We ran PET-OMat-S (machine-learned potential) on PbHg3TeSe3 (space group Cm) (on the lattice of CdHg3TeSe3) and found that its wavenumber of the lowest-lying optical phonon at the Brillouin zone centre (negative if imaginary) is 14.18 cm⁻¹.